compound & space group & method & result & observed \\
\hline
K$_{2}$FeGeO$_{4}$ & #82 & r2SCAN+U shifted to the HSE06 gap & refractive index at long wavelengths 1.74; electronic permittivity 3.02; refractive index at 589 nm 1.77; birefringence at long wavelengths 0.004; birefringence at 589 nm 0.008; Abbe number 32 & - \\
wulfenite (lead molybdenum oxide) & - & r2SCAN shifted to the HSE06 gap & refractive index at long wavelengths 2.27; electronic permittivity 5.14; refractive index at 589 nm 2.36; birefringence at long wavelengths 0.081; birefringence at 589 nm 0.107; Abbe number 18 & refractive index = 2.4 (wulfenite, at 589 nm, single value), size of the birefringence = 0.122 (wulfenite, at 589 nm) \\
Cs$_{2}$Li$_{2}$PuS$_{4}$ (cesium lithium plutonium sulfide) & #12 & r2SCAN+rVV10 shifted to the HSE06 gap & refractive index at long wavelengths 2.18; electronic permittivity 4.77; refractive index at 589 nm 2.55; birefringence at long wavelengths 0.189; birefringence at 589 nm 0.646; onset of direct absorption at 1 per μm 2.12 eV & - \\
KAuPSeS$_{2}$ & #12 & r2SCAN+rVV10 shifted to the HSE06 gap & refractive index at long wavelengths 2.41; electronic permittivity 5.82; refractive index at 589 nm 2.60; birefringence at long wavelengths 0.086; birefringence at 589 nm 0.096; onset of direct absorption at 1 per μm 2.33 eV & - \\
Fr$_{2}$NaMoCl$_{6}$ (francium sodium molybdenum chloride) & #225 & r2SCAN+U+rVV10 shifted to the HSE06 gap & refractive index at long wavelengths 1.82; electronic permittivity 3.32; refractive index at 589 nm 1.86; Abbe number 31; onset of direct absorption at 1 per μm 4.53 eV; calculated onset above band gap 0.93 eV & - \\
Bi3O2F5 & Pnma & r2SCAN shifted to the HSE06 gap & refractive index at long wavelengths 1.99; electronic permittivity 3.97; refractive index at 589 nm 2.04; birefringence at long wavelengths 0.035; birefringence at 589 nm 0.038; Abbe number 31 & - \\
Cs$_{2}$TiTeSe$_{2}$ & #63 & r2SCAN+rVV10 shifted to the HSE06 gap & refractive index at long wavelengths 2.46; electronic permittivity 6.04; refractive index at 589 nm 2.52; birefringence at long wavelengths 0.393; birefringence at 589 nm 0.703; onset of direct absorption at 1 per μm 1.71 eV & - \\
CsSbH$_{2}$Br$_{8}$ & #2 & r2SCAN+rVV10 shifted to the HSE06 gap & refractive index at long wavelengths 1.92; electronic permittivity 3.68; refractive index at 589 nm 2.08; birefringence at long wavelengths 0.064; birefringence at 589 nm 0.203; onset of direct absorption at 1 per μm 2.00 eV & - \\
Sr2Sb2O7 & Imma & r2SCAN shifted to the HSE06 gap & refractive index at long wavelengths 1.87; electronic permittivity 3.48; refractive index at 589 nm 1.90; birefringence at long wavelengths 0.018; birefringence at 589 nm 0.019; Abbe number 38 & - \\
NaSbSe$_{2}$ & #15 & r2SCAN+rVV10 shifted to the HSE06 gap & refractive index at long wavelengths 3.21; electronic permittivity 10.3; refractive index at 589 nm 3.70; birefringence at long wavelengths 0.403; birefringence at 589 nm 0.543; onset of direct absorption at 1 per μm 1.15 eV & - \\
KTaMoO$_{6}$ (potassium tantalum molybdenum oxide) & #143 & r2SCAN shifted to the HSE06 gap & refractive index at long wavelengths 1.98; electronic permittivity 3.92; refractive index at 589 nm 2.04; birefringence at long wavelengths 0.232; birefringence at 589 nm 0.262; Abbe number 23 & - \\
AgBSe$_{2}$ & #122 & r2SCAN shifted to the HSE06 gap & refractive index at long wavelengths 2.77; electronic permittivity 7.70; refractive index at 589 nm 2.99; birefringence at long wavelengths 0.118; birefringence at 589 nm 0.124; onset of direct absorption at 1 per μm 2.89 eV & - \\
SrAcTcN$_{4}$ (strontium actinium technetium nitride) & #11 & r2SCAN shifted to the HSE06 gap & refractive index at long wavelengths 2.43; electronic permittivity 5.89; refractive index at 589 nm 2.57; birefringence at long wavelengths 0.137; birefringence at 589 nm 0.165; Abbe number 12 & - \\
C$_{30}$H$_{35}$N$_{3}$O$_{4}$ & #1 & r2SCAN+rVV10 shifted to the HSE06 gap & refractive index at long wavelengths 1.73; electronic permittivity 2.98; refractive index at 589 nm 1.76; birefringence at long wavelengths 0.205; birefringence at 589 nm 0.237; Abbe number 27 & - \\
Bi$_{6}$ZrO$_{8}$(PO$_{4}$)$_{2}$ & #5 & r2SCAN shifted to the HSE06 gap & refractive index at long wavelengths 2.13; electronic permittivity 4.55; refractive index at 589 nm 2.19; birefringence at long wavelengths 0.075; birefringence at 589 nm 0.083; Abbe number 27 & - \\
Cs$_{2}$PoBr$_{6}$ & #225 & r2SCAN shifted to the HSE06 gap + SOC & refractive index at long wavelengths 2.17; electronic permittivity 4.71; refractive index at 589 nm 2.45; onset of direct absorption at 1 per μm 2.57 eV; calculated onset above band gap 0.18 eV; onset of direct absorption at 10 per μm 2.67 eV & - \\
barium hexafluoridoplatinate(IV) & #148 & r2SCAN shifted to the HSE06 gap & refractive index at long wavelengths 1.67; electronic permittivity 2.80; refractive index at 589 nm 1.69; birefringence at long wavelengths 0.053; birefringence at 589 nm 0.056; Abbe number 51 & - \\
Na$_{2}$Al(OH)$_{4}$Cl & #129 & r2SCAN shifted to the HSE06 gap & refractive index at long wavelengths 1.51; electronic permittivity 2.27; refractive index at 589 nm 1.52; birefringence at long wavelengths 0.013; birefringence at 589 nm 0.014; Abbe number 62 & - \\
indium orthophosphate & #62 & r2SCAN shifted to the HSE06 gap & refractive index at long wavelengths 1.70; electronic permittivity 2.88; refractive index at 589 nm 1.71; birefringence at long wavelengths 0.034; birefringence at 589 nm 0.035; Abbe number 62 & InPO4 (orthorhombic, Cmcm): refractive index = 1.608 (least principal value) \\
Na6FeCl8 & Fm-3m & r2SCAN+U shifted to the HSE06 gap & refractive index at long wavelengths 1.61; electronic permittivity 2.60; refractive index at 589 nm 1.63; Abbe number 45; onset of direct absorption at 1 per μm 5.40 eV; calculated onset above band gap 1.45 eV & - \\
Rb$_{4}$NaNp$_{3}$O$_{12}$ (rubidium sodium neptunium oxide) & #229 & r2SCAN shifted to the HSE06 gap & refractive index at long wavelengths 1.96; electronic permittivity 3.86; refractive index at 589 nm 2.02; Abbe number 24; onset of direct absorption at 1 per μm 4.11 eV; calculated onset above band gap 1.20 eV & - \\
Ca2CmTaO6 & Pc & r2SCAN shifted to the HSE06 gap & refractive index at long wavelengths 1.99; electronic permittivity 3.97; refractive index at 589 nm 2.03; birefringence at long wavelengths 0.038; birefringence at 589 nm 0.041; Abbe number 41 & - \\
barium nickel tetrafluoride & #36 & r2SCAN+U shifted to the HSE06 gap & refractive index at long wavelengths 1.55; electronic permittivity 2.41; refractive index at 589 nm 1.56; birefringence at long wavelengths 0.024; birefringence at 589 nm 0.026; Abbe number 76 & - \\
Cu$_{6}$Zn$_{3}$As$_{4}$S$_{12}$ & #1 & r2SCAN shifted to the HSE06 gap & refractive index at long wavelengths 2.92; electronic permittivity 8.52; refractive index at 589 nm 3.36; birefringence at long wavelengths 0.041; birefringence at 589 nm 0.226; onset of direct absorption at 1 per μm 1.77 eV & - \\
CeMn2Ge4O12 & P4/nbm & r2SCAN+U shifted to the HSE06 gap & refractive index at long wavelengths 1.96; electronic permittivity 3.84; refractive index at 589 nm 1.67; birefringence at long wavelengths 0.025; birefringence at 589 nm 0.046; onset of direct absorption at 1 per μm 1.75 eV & - \\
Mg$_{2}$GeBr$_{6}$ & #162 & r2SCAN+rVV10 shifted to the HSE06 gap & refractive index at long wavelengths 2.05; electronic permittivity 4.21; refractive index at 589 nm 2.13; birefringence at long wavelengths 0.066; birefringence at 589 nm 0.075; Abbe number 19 & - \\
PbPaVO$_{5}$ (lead protactinium vanadium oxide) & #15 & r2SCAN shifted to the HSE06 gap & refractive index at long wavelengths 2.19; electronic permittivity 4.77; refractive index at 589 nm 2.37; birefringence at long wavelengths 0.118; birefringence at 589 nm 0.174; onset of direct absorption at 1 per μm 2.30 eV & - \\
K4AsBr & I41/amd & r2SCAN+rVV10 shifted to the HSE06 gap & refractive index at long wavelengths 2.26; electronic permittivity 5.09; refractive index at 589 nm 2.53; birefringence at long wavelengths 0.004; birefringence at 589 nm 0.389; onset of direct absorption at 1 per μm 0.87 eV & - \\
NaCrHfS4 & P2/m & r2SCAN shifted to the HSE06 gap & refractive index at long wavelengths 2.55; electronic permittivity 6.53; refractive index at 589 nm 2.91; birefringence at long wavelengths 0.391; birefringence at 589 nm 0.739; onset of direct absorption at 1 per μm 2.28 eV & - \\
CuTaPS$_{5}$ & #2 & r2SCAN+rVV10 shifted to the HSE06 gap & refractive index at long wavelengths 2.67; electronic permittivity 7.12; refractive index at 589 nm 2.93; birefringence at long wavelengths 0.208; birefringence at 589 nm 0.417; onset of direct absorption at 1 per μm 1.48 eV & - \\
RbKRh$_{2}$O$_{4}$ (rubidium potassium rhodium oxide) & #187 & r2SCAN shifted to the HSE06 gap & refractive index at long wavelengths 2.31; electronic permittivity 5.34; refractive index at 589 nm 2.42; birefringence at long wavelengths 0.341; birefringence at 589 nm 0.418; Abbe number 15 & - \\
LiCeF$_{5}$ (lithium cerium fluoride) & #88 & r2SCAN shifted to the HSE06 gap & refractive index at long wavelengths 1.68; electronic permittivity 2.82; refractive index at 589 nm 1.72; birefringence at long wavelengths 0.015; birefringence at 589 nm 0.017; Abbe number 21 & - \\